Task: estimate the DFT-r2SCAN result for CuCo$_2$La$_6$ (Immm, orthorhombic).
Answer: mean Bader basin volume (La) 28.6 Å³, mean Bader basin volume (Co) 22.0 Å³ and mean Bader basin volume (Cu) 31.3 Å³

Q: What does r2SCAN+rVV10 give for NpBi$_2$K$_3$Te$_6$ (C2/m, monoclinic)?
A: The mean Bader basin volume (K) is 22.6 Å³, the mean Bader basin volume (Bi) is 26.6 Å³, the mean Bader basin volume (Np) is 24.3 Å³ and the mean Bader basin volume (Te) is 48.9 Å³.

Task: estimate the DFT-r2SCAN result for Al$_3$CrLa$_3$Ge$_2$ (P$\bar{6}$2m, hexagonal).
Answer: mean Bader basin volume (La) 22.9 Å³, mean Bader basin volume (Cr) 19.5 Å³, mean Bader basin volume (Al) 19.5 Å³ and mean Bader basin volume (Ge) 29.5 Å³

Q: What does DFT-r2SCAN give for SnAlBa (Pnma, orthorhombic)?
A: The mean Bader basin volume (Ba) is 30.2 Å³, the mean Bader basin volume (Al) is 22.8 Å³ and the mean Bader basin volume (Sn) is 43.1 Å³.

Task: estimate the DFT-r2SCAN result for Co$_4$Y$_3$Ge$_4$ (Immm, orthorhombic).
Answer: mean Bader basin volume (Y) 15.1 Å³, mean Bader basin volume (Co) 16.0 Å³ and mean Bader basin volume (Ge) 20.0 Å³

Q: What does DFT-r2SCAN give for Al$_8$ScCa$_3$ (R3m, rhombohedral)?
A: The mean Bader basin volume (Ca) is 14.2 Å³, the mean Bader basin volume (Sc) is 14.1 Å³ and the mean Bader basin volume (Al) is 23.4 Å³.

Task: estimate the DFT-r2SCAN result for CaLaPd6 (P-6m2).
Answer: mean Bader basin volume (Ca) 11.9 Å³, mean Bader basin volume (La) 18.3 Å³ and mean Bader basin volume (Pd) 19.0 Å³

Task: estimate the DFT-r2SCAN result for Pt$_2$PdMn (I4/mmm, tetragonal).
Answer: mean Bader basin volume (Mn) 10.0 Å³, mean Bader basin volume (Pd) 14.8 Å³ and mean Bader basin volume (Pt) 17.5 Å³

Q: What does DFT-r2SCAN give for TlBO2 (P41)?
A: The mean Bader basin volume (Tl) is 33.6 Å³, the mean Bader basin volume (B) is 1.4 Å³ and the mean Bader basin volume (O) is 14.8 Å³.

Q: What does DFT-r2SCAN give for Sn$_6$PtSr$_2$ (P$\bar{3}$m1, trigonal)?
A: The mean Bader basin volume (Sr) is 20.1 Å³, the mean Bader basin volume (Pt) is 26.1 Å³ and the mean Bader basin volume (Sn) is 29.2 Å³.

Task: estimate the DFT-r2SCAN result for AlPt$_2$MgSr (I$\bar{4}$m2, tetragonal).
Answer: mean Bader basin volume (Sr) 18.2 Å³, mean Bader basin volume (Mg) 5.8 Å³, mean Bader basin volume (Pt) 34.8 Å³ and mean Bader basin volume (Al) 9.1 Å³

Q: What does DFT-r2SCAN give for In$_5$Ir$_9$B$_4$ (P$\bar{6}$2m, hexagonal)?
A: The mean Bader basin volume (Ir) is 18.2 Å³, the mean Bader basin volume (In) is 18.3 Å³ and the mean Bader basin volume (B) is 6.1 Å³.

Task: estimate the r2SCAN+rVV10 result for GaTlSe$_2$ (I4/mcm, tetragonal).
Answer: mean Bader basin volume (Tl) 26.8 Å³, mean Bader basin volume (Ga) 14.2 Å³ and mean Bader basin volume (Se) 31.2 Å³

Task: estimate the DFT-r2SCAN result for ZnRhLa$_3$ (Fmmm, orthorhombic).
Answer: mean Bader basin volume (La) 25.9 Å³, mean Bader basin volume (Rh) 27.6 Å³ and mean Bader basin volume (Zn) 27.9 Å³

Task: estimate the DFT-r2SCAN result for In$_5$ScCa$_4$ (P4/mmm, tetragonal).
Answer: mean Bader basin volume (Ca) 15.4 Å³, mean Bader basin volume (Sc) 14.1 Å³ and mean Bader basin volume (In) 38.8 Å³

Task: estimate the DFT-r2SCAN result for Ir$_2$Mg$_3$Ca$_2$ (C2/m, monoclinic).
Answer: mean Bader basin volume (Ca) 14.9 Å³, mean Bader basin volume (Mg) 9.9 Å³ and mean Bader basin volume (Ir) 45.6 Å³

Q: What does r2SCAN+rVV10 give for Ba6AgI5 (C2/m)?
A: The mean Bader basin volume (Ag) is 53.8 Å³, the mean Bader basin volume (Ba) is 32.2 Å³ and the mean Bader basin volume (I) is 51.5 Å³.

Task: estimate the DFT-r2SCAN result for Pd$_2$ZrCa (P4/mmm, tetragonal).
Answer: mean Bader basin volume (Ca) 14.5 Å³, mean Bader basin volume (Zr) 14.0 Å³ and mean Bader basin volume (Pd) 27.0 Å³

Q: What does DFT-r2SCAN give for Y3Os8B6 (Fmmm)?
A: The mean Bader basin volume (Y) is 13.8 Å³, the mean Bader basin volume (Os) is 17.5 Å³ and the mean Bader basin volume (B) is 8.2 Å³.

Q: What does DFT-r2SCAN give for ordered Nb$_3$In$_{0.5}$Ga$_{0.5}$ (R$\bar{3}$, rhombohedral)?
A: The mean Bader basin volume (Nb) is 17.6 Å³, the mean Bader basin volume (In) is 20.4 Å³ and the mean Bader basin volume (Ga) is 17.9 Å³.

Task: estimate the DFT-r2SCAN result for Pd6In2As (P-62m).
Answer: mean Bader basin volume (Pd) 17.3 Å³, mean Bader basin volume (In) 15.5 Å³ and mean Bader basin volume (As) 13.7 Å³

Task: estimate the r2SCAN+rVV10 result for GaCdAgTe$_3$ (Cm, monoclinic).
Answer: mean Bader basin volume (Ag) 25.2 Å³, mean Bader basin volume (Cd) 24.3 Å³, mean Bader basin volume (Ga) 18.5 Å³ and mean Bader basin volume (Te) 40.7 Å³

Q: What does DFT-r2SCAN give for Au$_2$PdMg$_3$Sc$_3$ (P$\bar{6}$2m, hexagonal)?
A: The mean Bader basin volume (Sc) is 12.7 Å³, the mean Bader basin volume (Mg) is 6.9 Å³, the mean Bader basin volume (Pd) is 41.1 Å³ and the mean Bader basin volume (Au) is 39.0 Å³.

Task: estimate the r2SCAN+U result for MnSeO$_4$ (Pnma, orthorhombic).
Answer: mean Bader basin volume (Mn) 10.5 Å³, mean Bader basin volume (Se) 8.2 Å³ and mean Bader basin volume (O) 15.5 Å³

Task: estimate the r2SCAN+U+rVV10 result for Fr3MoCl6 (P-31c).
Answer: mean Bader basin volume (Fr) 44.1 Å³, mean Bader basin volume (Mo) 14.2 Å³ and mean Bader basin volume (Cl) 34.2 Å³

Q: What does DFT-r2SCAN give for CuPt$_4$Mo (C2/m, monoclinic)?
A: The mean Bader basin volume (Mo) is 12.3 Å³, the mean Bader basin volume (Pt) is 16.4 Å³ and the mean Bader basin volume (Cu) is 10.4 Å³.

Task: estimate the r2SCAN+rVV10 result for AlCsCl$_4$ (Pnma, orthorhombic).
Answer: mean Bader basin volume (Cs) 38.4 Å³, mean Bader basin volume (Al) 4.5 Å³ and mean Bader basin volume (Cl) 35.7 Å³

Q: What does DFT-r2SCAN give for Rh$_2$Y$_3$ (I4/mcm, tetragonal)?
A: The mean Bader basin volume (Y) is 16.8 Å³ and the mean Bader basin volume (Rh) is 31.8 Å³.

Q: What does r2SCAN+rVV10 give for Rb2CaPaS4 (P2/m)?
A: The mean Bader basin volume (Rb) is 27.8 Å³, the mean Bader basin volume (Ca) is 13.6 Å³, the mean Bader basin volume (Pa) is 20.6 Å³ and the mean Bader basin volume (S) is 33.8 Å³.

Task: estimate the DFT-r2SCAN result for Au$_2$NiBa$_6$ (Pnnm, orthorhombic).
Answer: mean Bader basin volume (Ba) 45.9 Å³, mean Bader basin volume (Ni) 41.5 Å³ and mean Bader basin volume (Au) 53.0 Å³

Task: estimate the r2SCAN+U+rVV10 result for MnRb$_2$GeBr$_6$ (Fm$\bar{3}$m, cubic).
Answer: mean Bader basin volume (Rb) 30.6 Å³, mean Bader basin volume (Mn) 11.9 Å³, mean Bader basin volume (Ge) 16.5 Å³ and mean Bader basin volume (Br) 37.6 Å³

Task: estimate the DFT-r2SCAN result for Al$_3$AgSr$_3$ (C2/m, monoclinic).
Answer: mean Bader basin volume (Sr) 22.8 Å³, mean Bader basin volume (Ag) 32.6 Å³ and mean Bader basin volume (Al) 35.6 Å³